We ran optPBE-vdW on Y2V2O7 [C2/m] and found that its largest atomic spin magnetic moment is 0.946 Bohr magnetons. We ran r2SCAN+D3(BJ) on PrOI [Cmme] and found that its largest atomic spin magnetic moment is 1.913 Bohr magnetons. We ran PBEsol on the (101) Gd2O2Te surface [I4/mmm] (11.2-Å-thick slab) and found that its largest atomic spin magnetic moment is 6.773 Bohr magnetons. We ran HSE06 on Pb at the vanadium position (Pb_V) in Ca3VN3 [Cmcm] (1 of 4 replaced) (remark: doubtful) and found that its largest atomic spin magnetic moment is 0.565 Bohr magnetons.